First-principles data

Ca2MgPd2 [Immm] by SevenNet-l3i5 (machine-learned potential) -> heat of formation -0.7 eV/atom
BrEuH [P4/nmm] by r²SCAN -> heat of formation -1.6 eV/atom
CuGaSi2Sr [I-4m2] by r²SCAN+SOC (remark: doubtful: it includes the strain energy of another functional's geometry) -> heat of formation -0.3 eV/atom
Co5Cu3Ni6Ru [P31m] by HSE (remark: doubtful) -> heat of formation 0.0 eV/atom
NaBa2O6I [Fm-3m] by HSE -> heat of formation -1.9 eV/atom
HgMg2S3SnTe [Imm2] by r²SCAN -> heat of formation -0.8 eV/atom
Ag2SrTe2 [C2/c] by SevenNet-0 (machine-learned potential) -> heat of formation -0.7 eV/atom
As2Bi3La6Sb [C2] by r²SCAN (remark: doubtful: it includes the strain energy of another functional's geometry) -> heat of formation -1.5 eV/atom
As5Ga6P [C2] by GGA-PBEsol -> heat of formation -0.3 eV/atom
Yb2GdIn3 [P-3m1] by mBEEF (remark: doubtful: it includes the strain energy of another functional's geometry) -> heat of formation -0.6 eV/atom
Hf3Se8Sn [P2/m] by r²SCAN+D3(BJ) -> heat of formation -1.2 eV/atom
Cl6LiRbTe [P312] by r²SCAN+SOC (remark: doubtful: it includes the strain energy of another functional's geometry) -> heat of formation -1.4 eV/atom
CHf2N2Nb [I4mm] by HSE (remark: doubtful: it includes the strain energy of another functional's geometry) -> heat of formation -1.3 eV/atom
Mg4Ag5Bi [P4/mmm] by DFT-LDA (remark: doubtful: it includes the strain energy of another functional's geometry) -> heat of formation -0.2 eV/atom
LaMgY [I4mm] by GGA-PBEsol -> heat of formation 0.0 eV/atom
NbPd3Au5 [Imm2] by GGA-PBEsol -> heat of formation -0.2 eV/atom